First-principles data

## ZrSeS (space group P3m1), carriers: electrons, per-atom: 0.1
r²SCAN results
Tc at 0.1 e/atom electron doping (r2SCAN): 0.9 K
superconducting critical temperature Tc at an electron doping of 0.1 per atom (anisotropic theory, r2SCAN): 1.0 K
e-ph coupling parameter for 0.1 excess electrons per atom using the r²SCAN functional: 0.42
logarithmic moment ω_log of the r2SCAN Eliashberg spectral function at a doping level of 0.1 e⁻/atom: 15.6 meV